First-principles data

| formula | symmetry | system | functional | remark | result |
|---|---|---|---|---|---|
| KSmSe2 | R-3m | - | hybrid DFT (HSE06) | 4f levels left out | calculated direct band gap 3.34 eV |
| AcPtSn | P21/c | (010) surface | r2SCAN+rVV10 | - | specific surface energy 1.10 J/m^2 |
| H2KLa2S2 | R-3m | - | DFT (r2SCAN) | - | volume per atom 23.1 Å³ per atom |
| NV⁻ defect in diamond containing 3.55 at.% carbon-13 | - | - | Our DFT code (PBE, 216 sites) and PyCCE | - | Fermi contact hyperfine coupling a of ¹³C at C1 119 MHz; number of nuclear memories per center 1.25; free-induction decay time T_2* 0.432 µs |
| LiNb2Se4 | P-3m1 | (0001) surface | DFT (r2SCAN) | - | workfunction 5.57 eV |
| 10^18.5 cm⁻³ Ga-doped germanium grown at a temperature of 700 °C | - | - | VASP (PBEsol with hybrid band edges) | - | decimal logarithm of the hole number density per cubic centimetre 18.50 |
| ZrIr2Zn | Fm-3m | (100) surface | DFT (r2SCAN) | - | workfunction 4.02 eV |
| KNdTi2O6 (potassium neodymium titanium oxide) | P4/mmm | - | DFT (r2SCAN) | 4f moments left out | total magnetic moment per atom 0.00 μB per atom |